DFT results

When ZrOTe in P4/nmm (temperature: 900, bands: hse06, doping: 21) is calculated with Boltzmann transport at a constant relaxation time (r2SCAN's bands fitted to HSE06's, with spin-orbit coupling), the thermoelectric power for 10²¹ holes/cm³ at 900 K assuming a constant relaxation time is 130 μV K⁻¹, the hole conductivity effective mass at p = 10²¹ cm⁻³ and 900 K is 0.61 m0, the Fermi surface complexity factor at a hole concentration of 10²¹ cm⁻³ and 900 K is 4.5, the maximum p-type power factor at 900 K (τ = 10 fs) is 78.0 μW/(cm K²), the peak thermoelectric power factor (PF) for holes along the most favourable axis at 900 K with a constant relaxation time of 10 fs is 112.4 μW/(cm K²) and the p-type PF_best/PF_worst at 900 K and the optimal doping for the best axis is 9.8.